At the HSE level, InAl$_4$BiSb$_4$ (Cm) shows a lowest optical phonon at the zone centre (negative if imaginary) of 45.47 cm⁻¹. According to r²SCAN, SrH$_4$O$_2$BrCl (Cm) has a lowest optical phonon at the zone centre (negative if imaginary) of 26.33 cm⁻¹. According to HSE, V$_5$Ge (Cmmm) (at 10 GPa) has a lowest optical phonon at the zone centre (negative if imaginary) of 147.5 cm⁻¹. At the PET-OMAD-S+D3(BJ) (machine-learned potential) level, ZnGa2S2Te2 (C2) shows a lowest optical phonon at the zone centre (negative if imaginary) of 62.48 cm⁻¹. According to GGA-PBEsol, Hg7S3SeTe3 (R3m) (on the lattice of Cd7S3SeTe3) has a lowest optical phonon at the zone centre (negative if imaginary) of 11.38 cm⁻¹. At the GGA-PBEsol level, MgZn$_4$S$_3$Se$_2$ (R3m) (+3.6% uniaxial strain along [1-100], other dimensions held) shows a lowest optical phonon at the zone centre (negative if imaginary) of 38.85 cm⁻¹, a mean electronic relative permittivity of 6.155 and a long-wavelength refractive index (mean over directions) of 2.481. At the GGA-PBEsol level, Heusler FeCo$_2$Ga (+2.4% biaxial strain in the (001) plane, other dimensions held) shows a lowest optical phonon at the zone centre (negative if imaginary) of 195.2 cm⁻¹. According to PET-OMAD-S (machine-learned potential), YNi$_2$Si$_2$ (I4/mmm) (+2% biaxial strain in the (110) plane, other dimensions held) has a lowest optical phonon at the zone centre (negative if imaginary) of 123.5 cm⁻¹.